DFT (PBEsol) gives Al2MgS4 (Fd-3m) (-0.5% biaxial strain in the (001) plane) an E_strain of 0.287 meV atom⁻¹ and a mean biaxial stress (tension positive) of -0.429 GPa. DFT (PBEsol) predicts that Zn2HgSeTe2 (Imm2) has an a of 4.286 Å, a b of 4.314 Å, a length of lattice vector c of 18.27 Å, a theoretical density of 6.542 g/cm^3 and an average nearest-neighbor distance of 2.588 Å. B3LYP gives ordered Sc0.75Al0.25N (P-43m) (-1.5% uniaxial strain along [110]) a computed smallest valence-to-conduction band gap at the same k-point of 4.095 eV. PBE+D3(BJ) gives SnSrSe3 (P63/mmc) (on the lattice of SrSnS3) an electronic density of states near the Fermi level (within about 0.2 eV) of 0.476 states/eV per atom. DFT (PBEsol) gives Al2In2Eu (Imm2) a total magnetic moment per atom of 1.39 μ_B/atom. DFT (PBE) predicts that Hf4CN2 (I-4m2) (-2.25% uniaxial strain along [110]) has a computed energy gap of 0.00 eV. DFT (PBE) gives AlCo4AuS8 (F-43m) (at 4 GPa) a cell volume per atom of 15.6 Å³/atom. MS2 predicts that TiWSSe3 (P3m1) has an electronic density of states near the Fermi level (within about 0.2 eV) of 0.142 states/eV per atom.